Computed values

With HSE, we obtain for Rb2ZrBr5I [I4mm, No. 107] (remark: without LO-TO splitting) a maximum zone-center phonon frequency (no LO-TO splitting) of 229 cm-1.